Simulation summary

With HSE06, we obtain for chalcopyrite Ga2SbAs a theoretical band gap of 1.07 eV. In the lab, GaAs0.5Sb0.5 (alloy, F-43m) shows a band gap of 0.81 eV.

With HSE06, we obtain for Mg3Se2S (Cmc21) a theoretical band gap of 3.87 eV.